Computed values

When Fm-3m LiF(100) on I4/mmm La2O2Te(102) is calculated with r2SCAN+rVV10 with HSE06 band edges, the VBO (film relative to the substrate) is -5.71 eV and the CBO (film relative to the substrate) is 3.52 eV.
When MgS(100)/MnS(100) is calculated with r2SCAN+rVV10, the W_sep is 1.21 J/m^2, the minimum distance across the interface d_min is 2.60 Å and the interfacial dipole energy is -0.336 eV.
We ran r2SCAN+rVV10 on AgCl(100)/BaSrTi2O6(110) [perovskite (100)] and found that its W_sep is 1.12 J/m^2, its minimum distance across the interface d_min is 2.55 Å and its interfacial dipole energy is 0.268 eV.
When CaWO4(001)/Cu2ZnGeS4(001) is calculated with r2SCAN+rVV10, the W_sep is 0.643 J/m^2, the minimum distance across the interface d_min is 2.21 Å and the interfacial dipole energy is -0.428 eV.
When Sr4PbTi3O12 (strontium lead titanium oxide) (P2_1) is calculated with PBEsol, the incompressibility is 143 GPa.
We ran r2SCAN+rVV10 on Cu(111) on top of rutile-structured SnO2(100) and found that its interfacial separation is 1.63 Å.
We ran r2SCAN+rVV10 on 1L WSi2N4 contacted by ZrSiSe and found that its energy per unit area to separate the interface into unrelaxed slabs is 0.306 J/m^2, its interfacial spacing is 3.34 Å, its contact work function is 4.90 eV and its ΔE_vac on adding the sheet is -0.0845 eV.
We ran r2SCAN+rVV10 on Co2Si(001)/SiC(110) (F-43m) and found that its minimum distance across the interface d_min is 1.89 Å and its interfacial dipole energy is -0.600 eV.